Simulation summary

Compound & Symmetry & System & Functional & Remark & Result & lab value \\
\hline
HfCo3 & Pm-3m & - & r2SCAN & - & net magnetization 0.70 μB/atom & HfCo3 (C15, Fd-3m): saturation moment per atom = 0.09 μB \\
TcNbO$_{6}$ & P1 & - & vdW-DF-cx & - & ΔH$_{f}$ -1.87 eV atom⁻¹ & - \\
Na$_{2}$O$_{2}$ & P$\bar{6}$2m & - & r²SCAN, on the structure from HSE06 & - & r2SCAN electronic dielectric constant ε$_{∞}$ 2.34 & - \\
ZnY$_{2}$Se$_{4}$ & Fd$\bar{3}$m & - & r²SCAN, of the electrons alone, at long wavelengths & - & birefringence 0.000; refractive index n 2.608 & - \\
WO(P2O7) & C2/m & - & r²SCAN+rVV10 & - & computed E$_{P}$ at the smallest direct gap 0.00 eV & - \\
AgLa$_{2}$SBr$_{5}$ & Pm & - & r2SCAN & - & net magnetization 0.00 μB/atom & - \\
T2-Ta$_{5}$SiB$_{2}$ & I4/mcm & - & r²SCAN, for the best-conducting or the mean polarisation & above a zero of ε1 at 0.64 eV that is too damped to count & ħω_p of the lowest plasmon (most conductive polarisation or polarisation average) 22.53 eV & - \\
Ti$_{3}$BeN$_{4}$ & R3m & - & r²SCAN+rVV10 & - & smallest eigenvalue of the plasma frequency tensor 0.90 eV; α$_{sol}$ (flat surface) 50 %; plasmonic quality factor −ε$_{1}$/ε$_{2}$ at 633 nm 0.47; reflectance R at λ = 633 nm 34 % & - \\
GaCdBa & P$\bar{6}$m2 & - & LDA & - & average volume per atom 27.7 Å³ per atom & - \\
InMgP$_{8}$ & P$\bar{1}$ & - & r2SCAN & - & highest Γ-point phonon frequency without LO–TO splitting 436 1/cm; lowest optical phonon frequency 64 1/cm; RMS phonon frequency 280 1/cm & - \\
YLiCs$_{2}$Cl$_{6}$ & P$\bar{3}$m1 & - & r²SCAN+rVV10 & - & ΔH$_{f}$ -2.51 eV atom⁻¹ & - \\
Sn$_{2}$MgSrO$_{6}$ & R3 & - & a calculation of effective masses (r²SCAN on HSE06's structure, without spin-orbit coupling) & - & m$_{h}$* along the lightest direction 3.70 m0; maximum eigenvalue of the hole effective-mass tensor 9.06 m0; separation ΔE between the top valence band and the next lower band at the hole band edge 0.30 eV; smallest splitting between the lowest and next conduction bands near the conduction band minimum 3.58 eV; minimum splitting between the top two valence bands near the VBM 0.06 eV & - \\
WSn$_{2}$ZnBa$_{4}$O$_{12}$ & P4/mmm & - & r2SCAN & - & K$_{0}$ 143 GPa & - \\
K4HfTiO6 & Cm & - & HSE06 & - & computed bandgap 5.40 eV & - \\
Al$_{2}$PdMg & Cmcm & - & r2SCAN & - & hyperbolic window width ΔE 0.00 eV; C*$_{ab}$ 6; L* colour parameter 80; colour coordinate a* 5; b* value 4; smallest eigenvalue of the plasma frequency tensor 4.69 eV & - \\
Na$_{4}$SbP$_{3}$O$_{12}$ & R32 & - & r²SCAN+rVV10 & - & min ω$_{opt}$(Γ) -45 1/cm; maximum zone-center phonon frequency with LO-TO splitting 1250 1/cm & - \\
Ir$_{4}$K$_{2}$BP$_{3}$ & P4mm & - & r2SCAN & - & net magnetization 0.06 μB/atom & - \\
NbOBr$_{2}$ & C2 & - & optB86b-vdW & - & net magnetization 0.00 μB/atom & - \\
Al$_{3}$CrO$_{8}$H$_{4}$ & R3m & - & r²SCAN+rVV10 & - & highest magnetic moment on any atom 2.39 Bohr magnetons; magnetization 0.00 T; energy by which FM order is favored over the best competing order -3 meV per magnetic atom & - \\
Ir$_{2}$Ca$_{2}$Ge & Immm & - & r²SCAN+rVV10 & - & α$_{sol}$ (flat surface) 52 %; principal plasma energy ratio ħω_p,mid/ħω_p,max 0.79; mean absorption cross section per unit volume of a small sphere in water at wavelengths from 400 to 700 nm 15.3 μm² per μm³ & - \\
SbOBr & Pnma & - & r²SCAN+D4 & - & computed smallest direct band-gap energy E$_{g}$,dir 2.97 eV & - \\
BeLiKH$_{4}$ & P6$_{3}$ & - & r2SCAN & - & net magnetization 0.00 μB/atom & - \\
RaTl2Bi2Se2 & R-3m & - & r²SCAN+rVV10 & - & net magnetization 0.00 μB/atom & - \\
MoTeSe2 & P-6m2 & - & r²SCAN+rVV10 & - & net magnetization 0.00 μB/atom & - \\
CdHgMg & P4mm & - & PBEsol & - & ΔH$_{f}$ -0.16 eV atom⁻¹ & - \\
BaKP & F$\bar{4}$3m & temperature: 300, doping: 20 & a relaxation time of 10 fs in r²SCAN with spin-orbit coupling & - & maximum n-type power factor at 300 K (τ = 10 fs) 29.2 μW/(cm K²); peak thermoelectric power factor (PF) for holes at 300 K with a constant relaxation time of 10 fs 31.1 μW/(cm K²) & - \\
Nb$_{8}$C$_{7}$ & P4$_{3}$32 & - & r²SCAN, for the best-conducting or the mean polarisation & above a zero of ε1 at 3.20 eV that is too damped to count & ħω_p of the lowest plasmon (most conductive polarisation or polarisation average) 23.08 eV & - \\
In$_{2}$Lu & P6/mmm & - & r2SCAN & - & net magnetization 0.00 μB/atom & - \\
K$_{3}$SbSe$_{4}$ & I$\bar{4}$3m & element: K & a learned potential, harmonic, on a structure that the potential relaxed and DFT didn't & - & lowest Γ-point optical phonon frequency from a machine-learned potential (negative if imaginary) 60 1/cm; ML-potential frequency of the top Gamma-point phonon excluding the LO shift 252 1/cm; lowest phonon frequency at cell-doubling wavevectors from a machine-learning potential (negative if imaginary) -27 1/cm; largest imaginary phonon frequency from a machine-learning potential (given as negative, 0 if none) -27 1/cm; maximum phonon frequency (machine-learning potential) 264 1/cm & - \\
GeCN$_{2}$ & P2/c & - & an independent-particle absorption spectrum (r²SCAN, shifted to HSE06's gap) & - & birefringence Δn at 589 nm 0.962; optical constant n at 589 nm 2.22; computed absorption onset relative to the band gap 0.36 eV & - \\
SnO & Iba2 & - & r²SCAN+rVV10 & - & net magnetization 0.00 μB/atom & - \\
Si$_{17}$N$_{21}$ & C2/m & - & r2SCAN & - & electron DOS mass 1.73 m0; lightest principal electron mass 0.88 m0; vertical energy gap from the conduction band edge to the next band up 0.23 eV; DOS effective mass m$_{d}$* for holes 6.24 m0; m$_{h}$* along the lightest direction 1.73 m0; separation ΔE between the top valence band and the next lower band at the hole band edge 0.00 eV & - \\